Calculated properties

Formula  Space group  Case  Method  Result
tetragonal CoNi12Ga2Sb  P4/mmm  -  DFT (r2SCAN)  formation energy -0.16 eV per atom
orthorhombic Sb3NF6  Pbcm  -  r2SCAN+rVV10  calculated minimum direct energy gap 3.48 eV
cubic TaNiAl  F-43m  -  DFT (r2SCAN)  bulk modulus 173 GPa
monoclinic Nd2MgGeO6  P2_1/c  -  hybrid DFT (HSE06)  volumetric mass density 6.96 g/cm3; ΔE vs. competing phases -2 meV/atom
monoclinic Ni4B3(110)  C2/c  no spin  DFT (r2SCAN)  E_surf 2.21 J/m^2
rhombohedral NaSnP(0001)  R-3m  -  r2SCAN+rVV10  E_surf 0.25 J/m^2
triclinic BaMoO2F4  P1  -  DFT (r2SCAN)  calculated electronic band gap 3.84 eV
rhombohedral Ni2InSn2Sb  R-3m  -  DFT (PBEsol)  shear modulus μ 33 GPa; Young's modulus E 90 GPa